DFT results

Compound & Symmetry & Case & Theory & γ$_{surf}$ [J m⁻²] \\
\hline
Bi2Mg4O9 & P-3c1 & (10-10) surface & DFT (r2SCAN) & 1.36 \\
NaWO$_3$ & Pm$\bar{3}$m & (210) surface plane & DFT (r2SCAN) & 1.43 \\
KAlSi$_3$O$_8$ & P$\bar{1}$ & (001) surface plane & DFT (r2SCAN) & 1.23 \\
YPtGe & Pnma & (210) surface plane & DFT (r2SCAN) & 1.39 \\
Ti5Zn2Al & P4/mmm & (110) surface & DFT (r2SCAN) & 1.84 \\
As$_2$TeSe$_2$ & C2/m & (100) surface plane & DFT (r2SCAN) & 0.07 \\
CsCl-type TiTc & - & (111) surface plane & DFT (r2SCAN) & 2.88 \\
Ni$_3$CoO$_6$ & R$\bar{3}$ & (10$\bar{1}$4) surface plane & DFT (r2SCAN) & 1.27 \\